reaction HfH(cyclo[CCHCHCHCH])Cl* → Hf(cyclo[CCHCHCHCH])Cl* + H* on Hf/N-terminated HfN(100) | rev-vdW-DF2 (remark: this method missed its lab check) | activation barrier from the adsorbed reactant: 1.12 eV
the reaction Mo(CH2CHCH2)4* → Mo(CH2CHCH2)3* + CH2CHCH2* on Mo(110) precovered with 11.4 O per nm², 1.75 nm² cell | rev-vdW-DF2 (remark: this method missed its lab check on clean surfaces' barriers; the layer has a lower arrangement that the search missed) | activation barrier from the adsorbed reactant: 1.67 eV | energy of the transition state relative to the gas-phase reactant: 0.62 eV
IrO(CH2CHCHCH2)(ads) → IrO(ads) + CH2CHCHCH2(ads) on Ir(100) | RPBE//rev-vdW-DF2 (remark: the surface itself rearranges; only an estimate, as no saddle converged) | activation barrier from the adsorbed reactant: 1.13 eV
reaction NiCp(NO)* → Ni(Cp)* + NO* on Al/Ni-terminated NiAl(110) precovered with 3.0 (Cp) per nm², 1.64 nm² cell | RPBE//rev-vdW-DF2 (remark: the reactant is unbound in this method, so this means little) | activation barrier from the adsorbed reactant: 0.82 eV